DFT results

MgRh3Ga2 [P6/mmm]
functional: r²SCAN
number of 4d electrons per rhodium atom in filled states: 8.4
normalized first moment of the occupied Rh 4d projected density of states about E_F: -2.18 eV
number of 4s electrons per gallium atom in filled states: 1.2
normalized first moment of the occupied Ga 4s projected density of states about E_F: -6.88 eV
number of 4p electrons per gallium atom in filled states: 2.2
normalized first moment of the occupied Ga 4p projected density of states about E_F: -3.43 eV

FeAsP [Pmn21]
functional: r2SCAN shifted to the HSE06 gap
refractive index in the long-wavelength limit: 4.01
electronic part of the relative permittivity (ε_el): 16.1
refractive index at 589 nm: 4.87
Δn(λ → ∞): 0.261
birefringence Δn at 589 nm: 0.867
photon energy at which the direct absorption coefficient reaches 1 μm⁻¹: 1.73 eV

ordered CaGa1.5Al2.5 [Ibam]
functional: r²SCAN
product of resistivity and electron mean free path along the least favourable axis: 49.6 ×10⁻¹⁶ Ω m²

LaYAu2 [P4/mmm]
functional: r²SCAN
bandwidth of hyperbolic dispersion: 0.00 eV
mean interband ε″ (800–2500 nm): 27